{"formula": "gaseous SbH2(iPr)", "case": "name: dihydrido(isopropyl)antimony", "xc": "ωB97M-V//ωB97X-D3(BJ)", "Sb 5p AO contribution to the ionized MO (vertical ionization) [%]": 60, "C 2p AO contribution to the ionized MO (vertical ionization) [%]": 18, "Sb 5s AO contribution to the ionized MO (vertical ionization) [%]": 11, "H 1s AO contribution to the ionized MO (vertical ionization) [%]": 9, "r.m.s. radius of the orbital that loses an electron on vertical ionisation [Å]": 1.9}
{"formula": "gaseous SbHF2", "case": "name: difluorohydridoantimony", "xc": "ωB97M-V//ωB97X-D3(BJ)", "Sb 5p AO contribution to the ionized MO (vertical ionization) [%]": 40, "H 1s AO contribution to the ionized MO (vertical ionization) [%]": 20, "F 2p AO contribution to the ionized MO (vertical ionization) [%]": 19, "Sb 5s AO contribution to the ionized MO (vertical ionization) [%]": 18, "r.m.s. radius of the orbital that loses an electron on vertical ionisation [Å]": 1.7}